DFT results

Calculations on Cs2LiInCl6 (Fm-3m) with GGA-PBEsol yield a unit cell dimension a of 10.22 Å.

Calculations on the (11-20) face of GaAlN2 (R3m) (d_slab = 9.4 Å) with PBE+D4 yield an ionization potential (IP) of 5.67 eV.